DFT results

| crystal | symmetry | theory | E_form [eV atom⁻¹] |
|---|---|---|---|
| YIn7 intermetallic | P4/mmm | DFT (r2SCAN) | -0.21 |
| Ba2Fe2As4O11 | I4/mcm | r2SCAN+U | -1.99 |
| scandium niobium boride (ScNbB3) | Cmcm | DFT (r2SCAN) | -0.87 |
| Zr2Co2In intermetallic | P4/mbm | DFT (r2SCAN) | -0.35 |
| LaY2Co intermetallic | Pnma | DFT (r2SCAN) | -0.05 |
| scandium nickel silicide (ScNi3Si2) | Pmmn | DFT (r2SCAN) | -0.74 |
| LaCuTeS | P21/c | r2SCAN+rVV10 | -1.52 |
| ZrMn6Sn6 intermetallic | P6/mmm | DFT (r2SCAN) | -0.14 |